Calculated properties

According to r2SCAN, Bi on Ge(110) has an energy per unit interface area of 0.53 J m-2.
According to r²SCAN+rVV10, R3̄c Ga₂O₃(101̄1) on top of P2₁/c La₂Si₂O₇(001) has a separation work of 2.00 J m-2, a shortest film–substrate distance of 1.80 Å and an interface dipole Δ of 0.48 eV.
At the r2SCAN level, crystalline Hf3AlC4 on amorphous HfO2 with 2 O/nm² between them (remark: a learned potential made the glass) shows a work function of the separated electrode of 4.732 eV and a rigid work of separation of 4.295 J m-2.
According to r2SCAN, the largely disordered Hf₃Be/HfO₂ interface, interfacial oxygen 4.5 nm⁻² (remark: a learned potential made the glass; this method failed its lab check) has an effective gate work function φm,eff of 3.474 eV.
According to r²SCAN+rVV10 with HSE06 band edges, the Cmcm ScGe₂(010)/P4₂/mnm GeO₂(100) contact (remark: this method failed a lab check: a barrier's change between two metals on one substrate) has an n-type Schottky barrier of -0.18 eV and a p-type Schottky barrier of 3.93 eV.
According to r2SCAN, a HfNi₂Ga/GaN(0001̄) Schottky junction has an energy per unit interface area of 0.62 J m-2.
At the r²SCAN+rVV10 level, C2/m Nb₂Se(100) on top of C2/c GdNbO₄(110) shows a shortest film–substrate distance of 2.16 Å and an interface dipole Δ of 1.46 eV.
At the r²SCAN+rVV10 with HSE06 band edges level, I4̄2d CuGaS₂(110) on F4̄3m GaP(110) shows a valence band step from the substrate to the film of -0.18 eV.